Relaxed structures from a DFT study of Pt on Ge's site in Ge4Se3S (P-1)

They can include metastable forms and reference structures, such as a clean host or a free molecule. Learned potentials proposed many of the starting structures, and made any amorphous part.

A periodic cell (Ge31PtS8Se24, charge +2), relaxed in r2SCAN+rVV10 with forces of up to 0.34 eV/Å left:
64
Lattice="-11.7588 0.0165 -0.0215 3.5389 -2.9523 -10.8487 -3.7098 -11.5476 0.0072" pbc="T T T"
Ge -6.039 -13.216 -9.728
Ge -7.075 -7.574 -9.661
Ge -1.065 -7.687 -9.613
Ge -3.415 -10.529 -9.507
Ge -9.205 -10.675 -9.419
Ge 1.459 -4.953 -9.433
Ge -4.581 -4.692 -9.436
Se -2.062 -13.938 -9.29
Pt -11.318 -13.791 -9.253
Se 0.072 -11.319 -9.296
Se -9.477 -8.121 -9.287
Se -1.087 -5.158 -9.257
Se -5.983 -10.771 -9.222
Se -3.563 -8.015 -9.233
Se -8.689 -13.746 -9.071
Se -7.109 -4.822 -9.107
Se -1.692 -2.173 -7.262
S -2.919 -11.001 -7.154
Se -0.602 -8.15 -7.122
Se -6.553 -7.864 -7.149
S -9.949 -5.259 -7.054
S -4.049 -5.083 -7.109
S -8.875 -10.871 -7.007
Ge -2.876 -13.377 -6.825
Ge -12.302 -10.659 -6.838
Ge -9.873 -7.683 -6.754
Ge -1.658 -4.695 -6.809
Se -7.619 -2.301 -6.819
Ge -6.499 -10.421 -6.695
Ge -4.025 -7.491 -6.746
Ge -7.621 -4.876 -6.509
Ge -8.825 -13.252 -6.391
Ge -4.39 -9.705 -4.17
Ge -12.768 -12.63 -4.092
Ge -10.282 -9.682 -4.113
Ge -7.939 -6.92 -4.107
Ge -2.048 -6.918 -4.139
Ge -5.405 -3.966 -4.119
Ge 0.431 -3.95 -4.149
Ge -3.091 -1.165 -4.12
Se -4.293 -12.266 -3.913
Se -11.279 -6.483 -3.852
Se -5.405 -6.503 -3.856
Se -10.22 -12.235 -3.842
S -2.007 -9.335 -3.808
S -3.023 -3.577 -3.805
S -8.938 -3.527 -3.823
S -7.908 -9.334 -3.746
Se -4.913 -9.365 -1.676
Se -11.847 -3.542 -1.664
Se -10.849 -9.301 -1.606
Se -2.468 -6.49 -1.639
Se -8.352 -6.428 -1.635
Se -5.949 -3.584 -1.646
Se -9.448 -0.657 -1.629
Se -3.52 -0.71 -1.629
Ge -13.372 -9.661 -1.465
Ge -8.48 -3.886 -1.451
Ge -7.398 -9.736 -1.397
Ge -10.865 -6.76 -1.359
Ge -4.973 -6.846 -1.356
Ge -2.602 -3.938 -1.423
Ge -0.206 -1.022 -1.423
Ge -6.027 -1.074 -1.347

A periodic cell (Ge31PtS8Se24), relaxed in r2SCAN+rVV10 with forces of up to 0.16 eV/Å left:
64
Lattice="-11.7588 0.0165 -0.0215 3.5389 -2.9523 -10.8487 -3.7098 -11.5476 0.0072" pbc="T T T"
Pt -10.411 -12.889 -9.726
Ge -5.588 -13.498 -9.501
Ge -6.99 -7.671 -9.535
Ge -1.092 -7.689 -9.523
Ge 1.272 -4.666 -9.511
Se -0.09 -10.889 -9.44
Ge -3.4 -10.619 -9.424
Ge -9.283 -10.523 -9.404
Ge -4.49 -4.93 -9.389
Se -2.621 -13.729 -9.307
Se -7.022 -5.16 -9.28
Se -5.904 -10.99 -9.193
Se -3.581 -8.077 -9.236
Se -9.481 -7.92 -9.228
Se -1.222 -5.176 -9.217
Se -8.294 -13.969 -9.053
Se -7.552 -2.053 -7.465
S -2.934 -10.963 -7.068
S -9.978 -5.018 -7.147
S -8.85 -10.854 -7.008
Se -0.641 -8.063 -7.04
Se -6.519 -8.014 -7.033
S -4.077 -5.249 -7.021
Se -1.744 -2.293 -6.985
Ge -12.282 -10.641 -6.924
Ge -7.589 -4.609 -6.884
Ge -2.883 -13.404 -6.842
Ge -9.906 -7.451 -6.769
Ge -6.466 -10.542 -6.715
Ge -3.986 -7.661 -6.728
Ge -1.687 -4.838 -6.723
Ge -8.897 -13.255 -6.524
Ge -12.781 -12.662 -4.168
Ge -7.978 -6.909 -4.153
Ge -5.445 -3.983 -4.157
Ge -4.385 -9.769 -4.093
Ge -10.349 -9.706 -4.105
Ge -2.062 -6.978 -4.062
Ge 0.391 -3.96 -4.144
Ge -3.114 -1.199 -4.148
Se -10.248 -12.26 -3.874
Se -5.439 -6.519 -3.853
Se -4.304 -12.317 -3.82
S -7.967 -9.316 -3.776
Se -11.308 -6.502 -3.842
S -3.067 -3.607 -3.773
S -8.981 -3.526 -3.847
S -2.042 -9.361 -3.513
Se -4.965 -9.388 -1.651
Se -8.401 -6.434 -1.652
Se -11.875 -3.582 -1.654
Se -5.999 -3.594 -1.673
Se -3.583 -0.701 -1.655
Se -2.496 -6.476 -1.607
Se -9.437 -0.739 -1.647
Se -10.825 -9.351 -1.548
Ge -8.521 -3.909 -1.458
Ge -7.459 -9.71 -1.404
Ge -2.637 -3.939 -1.37
Ge -6.071 -1.083 -1.359
Ge -5.015 -6.859 -1.334
Ge -10.908 -6.776 -1.322
Ge -0.225 -1.074 -1.302
Ge -13.222 -9.865 -1.247

A periodic cell (Ge31PtS8Se24, charge -2), relaxed in r2SCAN+rVV10 with forces of up to 0.16 eV/Å left:
64
Lattice="-11.7588 0.0165 -0.0215 3.5389 -2.9523 -10.8487 -3.7098 -11.5476 0.0072" pbc="T T T"
Se -3.107 -13.378 -9.859
Ge -5.85 -13.473 -9.557
Ge -6.976 -7.682 -9.56
Ge -1.042 -7.578 -9.515
Ge -9.417 -10.665 -9.438
Ge -3.422 -10.64 -9.43
Ge -4.509 -4.811 -9.44
Se -8.508 -13.82 -9.279
Se -5.98 -10.921 -9.274
Se -0.146 -11.08 -9.186
Se -9.473 -8.061 -9.244
Se -3.554 -7.912 -9.234
Se -7.021 -5.158 -9.196
Se -0.966 -5.073 -9.19
Ge 1.745 -4.26 -9.173
Pt -1.168 -13.525 -8.431
S -8.873 -10.992 -7.085
Se -6.507 -8.021 -7.066
S -4.055 -5.086 -7.069
Se -1.639 -2.214 -7.074
S -3.044 -10.84 -7.033
Se -0.629 -7.955 -7.021
S -9.803 -5.216 -6.922
Ge -6.48 -10.573 -6.788
Ge -0.619 -10.509 -6.784
Ge -9.853 -7.624 -6.752
Ge -3.986 -7.515 -6.783
Ge -1.622 -4.738 -6.789
Se -7.519 -2.383 -6.756
Ge -5.022 -1.865 -6.834
Ge -2.786 -13.245 -6.572
Ge -7.43 -4.898 -6.632
Ge -3.138 -1.195 -4.283
Ge -10.205 -9.76 -4.227
Ge -4.327 -9.719 -4.231
Ge -7.888 -6.94 -4.203
Ge -2.022 -6.921 -4.171
Ge -11.285 -3.946 -4.161
Ge -8.943 -1.206 -4.204
Ge -5.445 -3.991 -4.129
S -7.823 -9.359 -3.996
Se -4.331 -12.271 -3.855
Se -10.173 -12.29 -3.79
S -1.937 -9.337 -3.848
Se -11.268 -6.486 -3.844
Se -5.383 -6.519 -3.815
S -3.051 -3.608 -3.838
S -8.917 -3.589 -3.727
Se -3.517 -0.712 -1.788
Se -10.733 -9.355 -1.715
Se -4.802 -9.387 -1.749
Se -8.339 -6.479 -1.661
Se -11.876 -3.531 -1.666
Se -9.46 -0.656 -1.691
Se -2.461 -6.448 -1.642
Se -5.944 -3.599 -1.624
Ge -13.262 -9.674 -1.484
Ge -7.313 -9.721 -1.548
Ge -8.466 -3.947 -1.36
Ge -2.635 -3.904 -1.449
Ge -4.934 -6.885 -1.292
Ge -10.827 -6.843 -1.335
Ge -5.989 -1.057 -1.284
Ge -0.222 -1.011 -1.343

A periodic cell (Ge31PtS8Se24, charge -1, atomic moments summing to 0.7 μB), relaxed in r2SCAN+rVV10:
64
Lattice="-11.7588 0.0165 -0.0215 3.5389 -2.9523 -10.8487 -3.7098 -11.5476 0.0072" pbc="T T T"
Pt -10.342 -12.841 -9.657
Ge -5.589 -13.511 -9.496
Ge -1.08 -7.695 -9.533
Ge -7.024 -7.616 -9.539
Ge 1.292 -4.67 -9.487
Se -0.066 -10.853 -9.4
Ge -3.367 -10.639 -9.426
Ge -9.252 -10.534 -9.422
Ge -4.526 -4.902 -9.384
Se -2.589 -13.732 -9.304
Se -5.874 -10.998 -9.203
Se -3.571 -8.092 -9.245
Se -9.502 -7.869 -9.221
Se -1.219 -5.173 -9.238
Se -7.05 -5.117 -9.218
Se -8.257 -13.955 -9.015
Se -7.588 -2.106 -7.358
S -2.908 -10.962 -7.07
S -10.018 -4.998 -7.105
S -8.836 -10.861 -7.02
Se -6.513 -8.025 -7.045
Se -0.645 -8.036 -7.046
S -4.08 -5.255 -7.027
Se -1.713 -2.305 -6.988
Ge -12.264 -10.618 -6.905
Ge -9.916 -7.432 -6.766
Ge -7.624 -4.6 -6.778
Ge 0.867 -1.864 -6.848
Ge -6.454 -10.554 -6.725
Ge -3.986 -7.665 -6.744
Ge -1.681 -4.848 -6.742
Ge -8.919 -13.262 -6.504
Ge -4.362 -9.768 -4.169
Ge -7.97 -6.913 -4.159
Ge -5.447 -3.978 -4.156
Ge 0.393 -3.982 -4.152
Ge -9.068 -1.117 -4.167
Ge -10.356 -9.693 -4.085
Ge -2.063 -6.995 -4.148
Ge -3.108 -1.189 -4.148
Se -10.247 -12.25 -3.866
Se -11.302 -6.52 -3.851
Se -5.435 -6.509 -3.851
Se -4.297 -12.322 -3.828
S -7.959 -9.319 -3.784
S -3.071 -3.596 -3.778
S -8.981 -3.538 -3.845
S -2.034 -9.365 -3.72
Se -4.931 -9.385 -1.688
Se -2.478 -6.506 -1.651
Se -8.392 -6.436 -1.654
Se -11.866 -3.589 -1.659
Se -6.007 -3.583 -1.674
Se -3.581 -0.692 -1.655
Se -10.826 -9.361 -1.55
Se -9.436 -0.736 -1.639
Ge -8.532 -3.906 -1.458
Ge -7.435 -9.697 -1.42
Ge -2.622 -3.972 -1.383
Ge -6.074 -1.067 -1.355
Ge -4.983 -6.876 -1.331
Ge -10.898 -6.809 -1.323
Ge -0.201 -1.076 -1.308
Ge -13.305 -9.806 -1.234

A periodic cell (Ge31PtS8Se24, charge +1, atomic moments summing to 0.8 μB), relaxed in r2SCAN+rVV10:
64
Lattice="-11.7588 0.0165 -0.0215 3.5389 -2.9523 -10.8487 -3.7098 -11.5476 0.0072" pbc="T T T"
Pt -0.298 -13.191 -10.381
Ge -5.741 -13.474 -9.483
Ge -9.364 -10.518 -9.539
Ge -6.91 -7.768 -9.533
Ge -1.054 -7.706 -9.483
Ge 1.329 -4.786 -9.506
Se -2.612 -13.804 -9.391
Se -0.137 -10.792 -9.406
Ge -3.416 -10.591 -9.385
Ge -4.395 -4.885 -9.416
Se -8.23 -13.874 -9.29
Se -6.94 -5.243 -9.311
Se -5.928 -10.955 -9.185
Se -3.552 -8.061 -9.191
Se -9.438 -8.022 -9.245
Se -1.143 -5.174 -9.2
Se -11.398 -13.689 -7.963
S -8.917 -10.921 -7.175
S -9.938 -5.111 -7.175
Ge -9.028 -13.335 -6.979
S -2.92 -10.991 -7.035
Se -0.602 -8.078 -6.996
Se -6.519 -8.009 -7.016
S -4.022 -5.18 -7.031
Ge -7.584 -4.536 -6.998
Se -1.615 -2.26 -6.982
Ge -12.272 -10.645 -6.876
Ge 0.957 -1.859 -6.844
Ge -6.517 -10.567 -6.734
Ge -3.987 -7.604 -6.693
Ge -9.849 -7.546 -6.75
Ge -1.615 -4.801 -6.698
Ge -7.967 -6.913 -4.097
Ge -5.414 -3.959 -4.135
Ge -9.039 -1.131 -4.111
Ge -3.062 -1.145 -4.098
Ge -4.289 -9.783 -4.049
Ge -10.343 -9.712 -4.045
Ge -2.058 -6.963 -4.043
Ge 0.395 -3.882 -4.021
Se -10.22 -12.259 -3.849
Se -5.424 -6.521 -3.78
Se -11.314 -6.437 -3.794
S -8.958 -3.539 -3.784
S -7.941 -9.32 -3.718
S -3.014 -3.562 -3.733
Se -4.276 -12.244 -3.535
S -2.016 -9.353 -3.462
Se -4.98 -9.279 -1.582
Se -8.38 -6.465 -1.609
Se -2.481 -6.39 -1.593
Se -5.971 -3.596 -1.648
Se -9.308 -0.753 -1.578
Se -3.583 -0.684 -1.636
Se -10.84 -9.329 -1.526
Se -11.837 -3.504 -1.513
Ge -8.485 -3.939 -1.405
Ge -6.069 -1.076 -1.351
Ge -7.547 -9.721 -1.335
Ge -10.897 -6.79 -1.293
Ge -4.99 -6.684 -1.26
Ge -2.608 -3.854 -1.342
Ge -13.335 -9.866 -1.098
Ge 0.023 -0.973 -1.004

A periodic cell (Ge31PtS8Se24, charge +2), relaxed in r2SCAN+rVV10:
64
Lattice="-11.7588 0.0165 -0.0215 3.5389 -2.9523 -10.8487 -3.7098 -11.5476 0.0072" pbc="T T T"
Ge -6.959 -7.667 -9.57
Ge -5.765 -13.462 -9.47
Ge -4.46 -4.789 -9.453
Ge -1.035 -7.775 -9.416
Ge 1.426 -4.787 -9.39
Se -8.302 -13.78 -9.29
Se -6.991 -5.124 -9.26
Ge -11.748 -13.161 -9.241
Se -5.833 -10.942 -9.191
Ge -9.512 -10.565 -9.183
Ge -3.278 -10.574 -9.248
Se -9.483 -8.012 -9.212
Se -3.555 -8.042 -9.219
Se -1.076 -5.219 -9.15
Se -2.456 -13.757 -9.117
Se -0.116 -10.824 -8.232
Se -6.519 -8.005 -7.074
S -9.895 -5.143 -7.058
S -4.061 -5.115 -7.078
S -8.741 -10.952 -6.968
Se -1.676 -2.217 -6.971
Se -7.498 -2.319 -6.932
S -3.003 -10.86 -6.775
Se -0.692 -7.903 -6.834
Ge -4.02 -7.541 -6.754
Ge -7.484 -4.852 -6.752
Ge -4.958 -1.859 -6.779
Ge -6.382 -10.523 -6.717
Ge -9.883 -7.529 -6.729
Ge -1.687 -4.761 -6.667
Ge -2.892 -13.325 -6.629
Pt -12.597 -10.233 -5.838
Ge -12.567 -12.579 -4.338
Ge -10.392 -9.946 -4.329
Ge -4.458 -9.816 -4.34
Ge -8.021 -6.912 -4.25
Ge -2.059 -6.808 -4.228
Ge -5.457 -4 -4.176
Ge 0.423 -3.876 -4.189
Ge -3.105 -1.215 -4.196
S -8.059 -9.348 -3.958
S -2.025 -9.321 -3.901
Se -5.478 -6.535 -3.892
Se -11.301 -6.409 -3.862
S -8.957 -3.429 -3.921
Se -10.132 -12.349 -3.847
Se -4.314 -12.317 -3.833
S -3.063 -3.617 -3.81
Se -10.883 -9.327 -1.924
Se -9.442 -0.623 -1.885
Se -4.999 -9.38 -1.813
Se -2.541 -6.521 -1.691
Se -8.418 -6.39 -1.737
Se -11.86 -3.556 -1.709
Se -5.973 -3.612 -1.672
Se -3.545 -0.697 -1.686
Ge -13.33 -9.688 -1.505
Ge -7.505 -9.716 -1.541
Ge -8.514 -3.844 -1.509
Ge -5.061 -6.872 -1.417
Ge -10.892 -6.811 -1.396
Ge -2.629 -3.975 -1.443
Ge -6.023 -1.1 -1.299
Ge -0.167 -1.039 -1.346

A periodic cell (Ge31PtS8Se24, charge +4), relaxed in r2SCAN+rVV10:
64
Lattice="-11.7588 0.0165 -0.0215 3.5389 -2.9523 -10.8487 -3.7098 -11.5476 0.0072" pbc="T T T"
Ge -9.635 -10.239 -10.324
Ge -7.107 -7.416 -9.963
Ge -11.85 -13.436 -9.79
Se -0.307 -10.906 -9.522
Ge 1.352 -4.89 -9.462
Se -9.563 -7.903 -9.404
Ge -1.054 -7.767 -9.382
Ge -4.462 -4.674 -9.431
Ge -5.759 -13.376 -9.348
Se -7.037 -4.938 -9.259
Se -2.524 -13.875 -9.234
Se -8.271 -13.679 -9.165
Se -3.525 -8.144 -9.086
Se -1.132 -5.266 -9.126
Ge -3.323 -10.589 -8.991
Se -5.72 -10.924 -8.879
S -9.345 -10.793 -7.275
Se -11.378 -13.328 -7.197
Se -6.641 -7.765 -7.197
Pt -11.815 -10.838 -7.128
S -9.9 -5.281 -7.09
S -4.048 -5.078 -7.056
Se -0.513 -8.358 -6.925
Se -1.592 -2.278 -6.914
S -2.425 -11.1 -6.828
Ge -9.839 -7.68 -6.812
Ge -7.531 -5.135 -6.761
Ge -8.899 -13.11 -6.735
Ge 0.984 -2.013 -6.673
Ge -4.129 -7.446 -6.567
Ge -1.661 -4.805 -6.637
Ge -7.118 -10.107 -6.178
Ge -1.961 -7.051 -4.156
Ge -3.078 -1.146 -4.182
Ge -10.425 -9.787 -4.132
Ge -4.307 -9.771 -4.124
Ge -8.014 -6.825 -4.146
Ge -11.252 -4.008 -4.127
Ge -5.484 -3.862 -4.143
Ge -8.994 -1.193 -4.079
S -7.988 -9.285 -3.934
Se -5.464 -6.454 -3.938
Se -10.195 -12.292 -3.759
Se -4.266 -12.286 -3.828
S -3.064 -3.547 -3.819
S -1.944 -9.401 -3.685
Se -11.239 -6.569 -3.745
S -8.896 -3.606 -3.727
Se -4.925 -9.313 -1.695
Se -2.583 -6.369 -1.69
Se -3.538 -0.673 -1.671
Se -10.706 -9.436 -1.608
Se -8.327 -6.516 -1.598
Se -5.943 -3.618 -1.582
Se -11.87 -3.543 -1.647
Se -9.414 -0.718 -1.593
Ge -7.403 -9.732 -1.432
Ge -5.131 -6.758 -1.449
Ge -8.435 -3.969 -1.365
Ge -2.673 -3.789 -1.439
Ge -13.216 -9.77 -1.337
Ge -10.785 -6.956 -1.296
Ge -6.017 -1.078 -1.257
Ge -0.176 -1.024 -1.33

A periodic cell (Ge31PtS8Se24), relaxed in r2SCAN+rVV10 with forces of up to 0.11 eV/Å left:
64
Lattice="-11.7588 0.0165 -0.0215 3.5389 -2.9523 -10.8487 -3.7098 -11.5476 0.0072" pbc="T T T"
Ge -9.39 -10.51 -9.568
Ge -5.892 -13.503 -9.517
Ge -6.921 -7.67 -9.545
Ge -4.509 -4.86 -9.457
Ge -11.792 -13.259 -9.388
Ge -3.49 -10.598 -9.353
Ge -0.986 -7.787 -9.351
Ge 1.357 -4.683 -9.387
Se -8.395 -13.877 -9.292
Se -6.054 -10.972 -9.307
Se -9.414 -7.96 -9.269
Se -2.538 -13.67 -9.159
Se -3.521 -8.035 -9.238
Se -7.026 -5.157 -9.215
Se -1.129 -5.21 -9.162
Se -0.058 -10.758 -8.768
S -8.902 -11.062 -7.168
S -4.077 -5.164 -7.078
S -9.963 -5.001 -7.072
S -3.395 -10.814 -6.988
Se -6.44 -8.076 -7.046
Se -1.812 -2.257 -7.013
Se -7.611 -2.232 -6.986
Ge -6.091 -10.593 -6.76
Se -0.617 -8.015 -6.794
Ge -3.963 -7.587 -6.764
Ge -9.857 -7.488 -6.75
Ge -5.091 -1.894 -6.802
Ge -3.056 -13.159 -6.65
Ge -1.708 -4.775 -6.704
Ge -7.592 -4.748 -6.73
Pt -10.9 -9.994 -6.561
Ge -12.779 -12.658 -4.152
Ge -10.168 -9.921 -4.214
Ge -2.055 -6.972 -4.157
Ge -7.938 -6.929 -4.196
Ge -5.435 -3.992 -4.155
Ge 0.409 -3.957 -4.161
Ge -3.14 -1.211 -4.151
Ge -4.414 -9.774 -4.122
S -7.896 -9.379 -3.868
Se -11.279 -6.498 -3.894
Se -10.211 -12.349 -3.8
Se -4.341 -12.315 -3.796
S -2.045 -9.383 -3.801
Se -5.407 -6.534 -3.845
S -3.059 -3.616 -3.78
S -8.967 -3.517 -3.823
Se -10.855 -9.328 -1.857
Se -8.364 -6.462 -1.676
Se -11.857 -3.602 -1.669
Se -5.973 -3.615 -1.657
Se -4.951 -9.374 -1.637
Se -2.495 -6.498 -1.604
Se -9.471 -0.679 -1.642
Se -3.558 -0.716 -1.629
Ge -13.361 -9.683 -1.473
Ge -7.463 -9.739 -1.432
Ge -10.869 -6.809 -1.416
Ge -2.614 -3.964 -1.389
Ge -8.497 -3.928 -1.45
Ge -5.016 -6.83 -1.349
Ge -6.044 -1.107 -1.282
Ge -0.199 -1.095 -1.285

A periodic cell (Ge31PtS8Se24, charge -2), relaxed in r2SCAN+rVV10 with forces of up to 0.14 eV/Å left:
64
Lattice="-11.7588 0.0165 -0.0215 3.5389 -2.9523 -10.8487 -3.7098 -11.5476 0.0072" pbc="T T T"
Ge -11.719 -13.496 -9.701
Ge -3.347 -10.458 -9.732
Ge -5.809 -13.451 -9.437
Se 0.015 -11.01 -9.44
Ge -6.943 -7.698 -9.447
Ge -1.063 -7.648 -9.41
Ge -4.476 -4.792 -9.382
Ge 1.365 -4.809 -9.434
Se -2.435 -13.845 -9.294
Ge -9.232 -10.589 -9.344
Se -3.612 -7.934 -9.293
Se -8.335 -13.789 -9.213
Se -5.881 -10.914 -9.214
Se -9.444 -8.059 -9.178
Se -7 -5.174 -9.177
Se -1.152 -5.109 -9.207
Pt -1.769 -10.567 -7.833
S -9.964 -5.105 -7.078
Se -7.605 -2.196 -7.118
S -8.928 -10.949 -7.029
Se -0.676 -8.099 -6.968
Se -6.502 -8.022 -6.966
S -4.034 -5.115 -7.044
Se -1.601 -2.182 -6.99
Ge -2.641 -12.78 -6.873
Ge -3.96 -7.684 -6.766
Ge -8.812 -13.338 -6.738
Ge -6.365 -10.582 -6.732
Ge -9.97 -7.55 -6.691
Ge -7.592 -4.706 -6.714
Ge -1.654 -4.717 -6.722
S -3.645 -10.475 -6.511
Ge -2.007 -6.974 -4.213
Ge -3.062 -1.198 -4.212
Ge -12.748 -12.603 -4.143
Ge -4.263 -9.773 -4.134
Ge -10.206 -9.656 -4.098
Ge -7.875 -6.925 -4.146
Ge -5.433 -4.021 -4.145
Ge 0.4 -3.923 -4.123
Se -11.267 -6.459 -3.854
Se -10.205 -12.22 -3.836
S -1.898 -9.373 -3.754
S -3.045 -3.611 -3.797
S -8.966 -3.472 -3.833
Se -4.276 -12.327 -3.744
S -7.834 -9.31 -3.734
Se -5.394 -6.526 -3.737
Se -2.407 -6.482 -1.672
Se -8.381 -6.375 -1.657
Se -5.982 -3.556 -1.664
Se -3.549 -0.705 -1.68
Se -10.752 -9.302 -1.607
Se -11.844 -3.592 -1.628
Se -9.431 -0.646 -1.631
Se -4.828 -9.429 -1.546
Ge -8.505 -3.849 -1.453
Ge -13.277 -9.648 -1.403
Ge -2.603 -3.96 -1.408
Ge -6.046 -1.032 -1.351
Ge -7.337 -9.732 -1.335
Ge -10.875 -6.774 -1.325
Ge -0.169 -1.066 -1.257
Ge -4.857 -6.94 -1.151

A periodic cell (Ge31PtS8Se24, charge -1, atomic moments summing to 0.7 μB), relaxed in r2SCAN+rVV10 with forces of up to 0.12 eV/Å left:
64
Lattice="-11.7588 0.0165 -0.0215 3.5389 -2.9523 -10.8487 -3.7098 -11.5476 0.0072" pbc="T T T"
Ge -5.929 -13.479 -9.561
Ge -9.4 -10.534 -9.598
Ge -11.827 -13.276 -9.496
Ge -6.904 -7.68 -9.536
Ge -0.963 -7.767 -9.364
Ge -4.507 -4.862 -9.444
Ge 1.358 -4.669 -9.381
Se -8.417 -13.885 -9.264
Se -6.04 -10.955 -9.282
Ge -3.466 -10.608 -9.349
Se -9.396 -7.974 -9.274
Se -2.572 -13.668 -9.19
Se -3.497 -8.038 -9.239
Se -7.017 -5.171 -9.204
Se -1.125 -5.191 -9.18
Se -0.077 -10.824 -8.899
S -8.851 -11.045 -7.207
S -4.062 -5.175 -7.068
S -9.977 -4.967 -7.073
S -3.362 -10.814 -6.99
Se -6.413 -8.071 -7.033
Se -1.819 -2.255 -7.04
Se -7.633 -2.205 -7.037
Ge -6.095 -10.597 -6.751
Se -0.593 -7.99 -6.836
Ge -3.93 -7.597 -6.763
Ge -9.825 -7.529 -6.753
Ge -5.122 -1.865 -6.79
Ge -3.059 -13.164 -6.68
Ge -1.689 -4.771 -6.721
Ge -7.618 -4.71 -6.727
Pt -10.827 -9.947 -6.645
Ge -10.265 -9.824 -4.234
Ge -7.92 -6.952 -4.188
Ge -2.026 -6.993 -4.156
Ge 0.427 -3.996 -4.158
Ge -3.143 -1.198 -4.152
Ge -9.048 -1.129 -4.162
Ge -4.388 -9.757 -4.109
Ge -5.441 -3.994 -4.144
S -7.893 -9.38 -3.873
Se -11.259 -6.535 -3.855
Se -10.215 -12.318 -3.833
Se -4.341 -12.302 -3.802
S -2.012 -9.384 -3.766
Se -5.391 -6.535 -3.824
S -3.061 -3.605 -3.777
S -8.953 -3.54 -3.816
Se -8.353 -6.476 -1.659
Se -11.847 -3.598 -1.671
Se -4.951 -9.373 -1.627
Se -10.852 -9.337 -1.646
Se -2.473 -6.485 -1.611
Se -5.97 -3.606 -1.649
Se -9.462 -0.685 -1.641
Se -3.579 -0.697 -1.643
Ge -7.483 -9.712 -1.473
Ge -13.343 -9.682 -1.403
Ge -2.602 -3.954 -1.386
Ge -8.486 -3.947 -1.438
Ge -10.866 -6.824 -1.346
Ge -4.987 -6.838 -1.316
Ge -6.068 -1.087 -1.331
Ge -0.187 -1.093 -1.295

A periodic cell (Ge31PtS8Se24, charge +1, atomic moments summing to 0.8 μB), relaxed in r2SCAN+rVV10:
64
Lattice="-11.7588 0.0165 -0.0215 3.5389 -2.9523 -10.8487 -3.7098 -11.5476 0.0072" pbc="T T T"
Ge -6.964 -7.673 -9.564
Ge -5.785 -13.457 -9.492
Ge -1.029 -7.744 -9.412
Ge -4.463 -4.805 -9.449
Ge 1.424 -4.768 -9.386
Se -8.315 -13.801 -9.282
Ge -3.31 -10.584 -9.27
Ge -11.754 -13.147 -9.228
Se -5.87 -10.934 -9.222
Ge -9.53 -10.572 -9.166
Se -9.48 -8.022 -9.189
Se -3.55 -8.046 -9.213
Se -1.089 -5.177 -9.187
Se -6.994 -5.128 -9.248
Se -2.457 -13.754 -9.113
Se -0.146 -10.808 -8.23
Se -6.513 -8.011 -7.068
S -4.053 -5.13 -7.074
S -8.738 -10.97 -6.959
S -9.898 -5.138 -7.049
Se -1.697 -2.211 -6.988
Se -0.687 -7.836 -6.854
Se -7.498 -2.321 -6.921
S -3.094 -10.866 -6.822
Ge -4.955 -1.868 -6.767
Ge -6.366 -10.54 -6.74
Ge -4.013 -7.554 -6.748
Ge -9.906 -7.52 -6.706
Ge -7.488 -4.856 -6.742
Ge -1.672 -4.766 -6.697
Ge -2.931 -13.287 -6.622
Pt -0.887 -10.224 -5.85
Ge -12.562 -12.579 -4.371
Ge -10.376 -9.907 -4.347
Ge -4.461 -9.813 -4.324
Ge -8.012 -6.927 -4.207
Ge -2.048 -6.81 -4.22
Ge -5.464 -3.987 -4.157
Ge 0.439 -3.89 -4.162
Ge -3.122 -1.203 -4.174
S -7.981 -9.349 -3.919
S -2.02 -9.324 -3.924
Se -5.469 -6.525 -3.885
S -8.942 -3.478 -3.904
Se -10.122 -12.332 -3.83
Se -4.326 -12.314 -3.832
Se -11.301 -6.423 -3.844
S -3.066 -3.607 -3.803
Se -10.856 -9.34 -1.887
Se -9.448 -0.63 -1.877
Se -4.955 -9.374 -1.797
Se -2.53 -6.504 -1.686
Se -8.41 -6.415 -1.698
Se -5.975 -3.608 -1.661
Se -11.859 -3.545 -1.677
Se -3.548 -0.689 -1.669
Ge -13.31 -9.702 -1.519
Ge -7.473 -9.7 -1.534
Ge -8.52 -3.862 -1.509
Ge -5.047 -6.865 -1.414
Ge -10.897 -6.829 -1.37
Ge -2.628 -3.957 -1.439
Ge -6.032 -1.087 -1.292
Ge -0.168 -1.025 -1.343
